Simulation summary

Task: estimate the r²SCAN ΔSCF on r²SCAN+rVV10 geometries result for a surface Hf atom (bonded to 7 O; 1.8 Å below the adsorbate-free surface's top heavy atom) beside intact adsorbed TaF5 on hydroxylated monoclinic HfO2(-111), with 2.3 terminal OH and 2.3 bridging OH per nm² (coverage 0.76 per nm²) (remark: its lab check passed, but had no case like this; partly dissociated, with a bond stretched by over 18%; its calibration, in a metal, may not carry over; a bond of the surface opens; less sure for a transition metal in a compound).
Answer: Hf 4f7/2 core-level binding energy (CLBE, from the surface's pre-adsorption vacuum level, aligned to one measured peak) 21.32 eV